First-principles data

| Formula | Symmetry | System | Functional | Remark | Result |
|---|---|---|---|---|---|
| ZnInGaO$_{4}$ (indium gallium zinc oxide) | R3m, #160 | Cr at the Ga position, ordered structure, charge state +1, 2 unpaired electrons, free-carrier scattering neglected, defect concentration 1 × 10²⁰ cm⁻³ | PBEsol (partly with r2SCAN force constants) + T-matrix and Boltzmann transport | the same calculation in r2SCAN missed its lab check on dopants that give free carriers; leaves out scattering by the defect's spin or reorientation; the real, disordered material conducts heat much less well | average mass-only phonon-defect scattering rate at 1.5 THz 0.037 ns⁻¹ |
| ZnTe | F-43m | P on Te's site, charge -1, no free-carrier scattering, 1e20 defects/cm³ | r2SCAN + T-matrix and Boltzmann transport | this method missed its lab check on dopants that give free carriers | average mass-only phonon-defect scattering rate at 0.5 THz 0.048 ns⁻¹; average mass-only phonon-defect scattering rate at 1 THz 0.87 ns⁻¹; average mass-only phonon-defect scattering rate at 1.5 THz 6.8 ns⁻¹; average mass-only phonon-defect scattering rate at 2 THz 25 ns⁻¹ |